compound; space group; system; method; remark; net magnetic moment μ [μB per atom]
tetragonal NiCoC2; P4/mmm; lattice parameters set to CoNiB2 values; AM05; -; 0.22
Li2NbOsO6; R3; -; DFT-PBEsol; -; 0.20
orthorhombic NbVO4; Cmmm; (001) plane strained biaxially by +1.5%, remaining dimensions unchanged; DFT-PBEsol; -; 0.30
MnS; I-4m2; +2% biaxial strain in the (001) plane, other dimensions held; hybrid DFT (HSE06); -; 0.00
tetragonal VMoN2; P4/mmm; lattice parameters set to ZrVN2 values; WC; doubtful; 0.17
MnFe2Pd4Pt5; Pmm2; -; DFT (r2SCAN); -; 1.16
trigonal ReSnPtS6; P3m1; -; rev-vdW-DF2; -; 0.09
VNiP; F-43m; +2.4% shear strain between [001] and [110]; DFT-PBEsol; -; 0.58
cubic Gd3RbF10; Fm-3m; -; PBE+U; -; 1.50
monoclinic Al7Bi4VO18; P2; -; PBE+U; -; 0.07
Nb3VO8; C2/m; -; DFT-PBEsol; -; 0.23
monoclinic Cr3NbO8; Pm; -; DFT-PBE; -; 0.58
VOBr; -; 2D slab, under an in-plane biaxial strain of +2%; optB86b-vdW+U; -; 0.67
orthorhombic NiInBr3; Pnma; -; hybrid DFT (HSE06); -; 0.40
MoTiHfS6; -; 2D slab, lattice parameters set to HfSnMoS6 values; DFT-PBE; -; 0.22
tetragonal In2Mn3Re3C2; P4mm; +1% isotropic strain within the (110) plane; DFT (LDA); not the ground state; 0.54
orthorhombic NbV2TiO8; Pmmm; at p = 20 GPa; AM05+U; -; 0.23
Fe4PtPdNi2; Pmm2; -3% biaxial strain in the (100) plane; DFT-PBEsol; -; 1.60
rhombohedral Fe6LiGe3Si; R3m; -; PW91; -; 0.87
Mn3Cu3GaO8; C2/m; -; DFT (r2SCAN); -; 0.19
WMoCo2Al4; Pmm2; +0.5% biaxial strain in the (001) plane; DFT-PBE; not the ground state; 0.15
tetragonal CoMgO2; P4/mmm; -; SCAN; -; 0.30
monoclinic V3TiO8; P2/m; -; revTPSS; -; 0.25
trigonal Pt2Co3Fe; P3m1; -; DFT-PBEsol; doubtful; 1.35